Computed values

Crystal & Symmetry & Theory & Magnetic moment per atom [μB/atom] \\
\hline
magnesium zinc oxide Mg$_2$ZnO$_3$ & R3m, rhombohedral & r2SCANh & 0.00 \\